Computed values

harmonic transition-state theory on optB88-vdW//rev-vdW-DF2 predicts that the reaction OSiO* → SiO* + O* on Ru(0001) (remark: the same calculation in rev-vdW-DF2 missed its lab check on barriers) has a log₁₀ of the forward rate constant k_f (s⁻¹) at 200 °C of 5.9, a log₁₀ of the forward rate constant k_f (s⁻¹) at 300 °C of 7.2, a log₁₀ of the forward rate constant k_f (s⁻¹) at 400 °C of 8.2 and a 300 °C reverse rate constant per site at unit coverages, log10(k/s⁻¹) of 5.9.
harmonic transition-state theory on rev-vdW-DF2 gives NHN(ads) → N2(ads) + H(ads) on the Mo(111) surface (remark: this method missed its lab check on barriers) a log₁₀ of the forward rate constant k_f (s⁻¹) at 200 °C of 5.9, a log₁₀ of the forward rate constant k_f (s⁻¹) at 300 °C of 7.2, a log₁₀ of the forward rate constant k_f (s⁻¹) at 400 °C of 8.1 and a 300 °C reverse rate constant per site at unit coverages, log10(k/s⁻¹) of 0.7.